DFT results

## intermetallic OsAl (space group No. 221), silver substituting for aluminum, rich limits from the elemental reference phases or the onset of spontaneous vacancy formation, neglecting secondary compound phases
PBEsol on r²SCAN geometries results
remark: not checked against measurements
dissolution energy of Ag from bulk Ag (Os-rich): 2.60 eV
dissolution energy of Ag from bulk Ag (Al-rich): 3.30 eV

## amorphous GeSe, one N2 molecule, at one cell's lowest site, centred 3.33 Å from the nearest atom of the undisturbed glass, closest contact N to Ge 3.27 Å
r²SCAN on r²SCAN+rVV10 geometries results
remark: not checked against measurements; a learned potential made the glass
E(host + dissolved gas) − E(host) − E(free gas): -0.01 eV

## nickel silicide (NiSi2) (space group No. 225), iron substituting for nickel
optB86b-vdW on r²SCAN geometries results
remark: not checked against measurements
dissolution energy of Fe with elemental bulk Fe and Ni as reference states: -0.69 eV

## rhodium silicide (RhSi) (space group No. 62), titanium interstitial
optB86b-vdW on r²SCAN geometries results
remark: not checked against measurements
solution energy of Ti relative to bulk Ti: 2.52 eV

## intermetallic RhAl (space group No. 221), lithium substituting for aluminum
PBEsol on r²SCAN geometries results
remark: not checked against measurements; may not be converged with the cell's size
dissolution energy of Li with elemental bulk Li and Al as reference states: 0.54 eV

## Nb (space group No. 229), rhodium interstitial
PBEsol on r²SCAN geometries results
remark: not checked against measurements
solution energy of Rh relative to bulk Rh: 2.32 eV

## AuAl2 (space group Fm-3m), interstitial Ar, most stable site, Ar taken from Ar gas
PBEsol on rescaled r²SCAN geometries results
remark: not checked against measurements
solution energy E_sol excluding zero-point energy: 5.74 eV
energy of solution corrected for zero-point vibrations using r2SCAN frequencies: 5.78 eV

## Ta (space group Im-3m), Y on Ta's site
PBEsol on r²SCAN geometries results
remark: not checked against measurements; may not be converged with the cell's size
solution energy of Y relative to bulk Y: 1.93 eV

## SiOₓ glass (x = 1.5, simulated as Si44O66), one triplet O2 molecule, most stable location in one simulation box, center-to-nearest-atom distance in undisturbed glass: 2.82 Å, shortest O···O contact: 2.83 Å
r²SCAN on r²SCAN+rVV10 geometries results
remark: not checked against measurements; the glass is a bond-switching model; the search can miss sites where the gas takes an electron or reacts
E(host + dissolved gas) − E(host) − E(free gas): -0.08 eV

## nickel silicide (Ni2Si) (space group No. 62), germanium substituting for nickel, lowest-energy inequivalent site
RPBE on r²SCAN geometries results
remark: not checked against measurements
dissolution energy of Ge with elemental bulk Ge and Ni as reference states: 2.47 eV

## tantalum nitride (Ta4N5) (space group No. 87), gallium substituting for tantalum, rich limits from the elemental reference phases or the onset of spontaneous vacancy formation, neglecting secondary compound phases
PBEsol on r²SCAN geometries results
remark: not checked against measurements
dissolution energy of Ga from bulk Ga (Ta-rich): 3.35 eV
dissolution energy of Ga from bulk Ga (N-rich): 0.52 eV

## an extra Rh atom in amorphous Si2N2O, charge +1, Fermi level at mid-gap, mean over cells' lowest sites
r²SCAN+rVV10 on r²SCAN geometries results
remark: not checked against measurements; a learned potential made the glass; the guest binds to a flaw of the glass in some cells
solution energy relative to bulk Rh: 2.98 eV
solution energy referenced to the isolated Rh atom: -2.81 eV

## Ge atom inserted into amorphous TiO2, net charge +2, Fermi energy at midgap, cell average over ground-state sites
r²SCAN+rVV10 on r²SCAN geometries results
remark: not checked against measurements; a learned potential made the glass
solution energy relative to bulk Ge: -1.75 eV
solution energy referenced to the isolated Ge atom: -5.81 eV

## tantalum nitride (Ta5N6) (space group No. 193), palladium substituting for nitrogen
r2SCAN results
remark: not checked against measurements; the ideal crystal is unstable in this method
heat of solution of palladium (references: bulk Pd, N2): 3.73 eV

## Ta2O5 glass, one Ne atom, guest in the most stable position of one cell, its centre 2.55 Å from the nearest atom of the empty glass, nearest guest–host pair Ne–O at 2.63 Å
r²SCAN+rVV10 results
remark: not checked against measurements; a learned potential made the glass
E(host + dissolved gas) − E(host) − E(free gas): -0.09 eV
solution-energy zero-point correction ΔE_ZPE: 0.02 eV

## intermetallic RuAl (space group No. 221), iodine interstitial, preferred site, I from HI with H2 evolution
PBEsol on rescaled r²SCAN geometries results
remark: not checked against measurements; the lowest interstitial has a host atom off its site, which may take a high barrier to reach; the small cell strains the interstitial, raising its energy
solution energy E_sol excluding zero-point energy: 7.85 eV
energy of solution corrected for zero-point vibrations using r2SCAN frequencies: 7.87 eV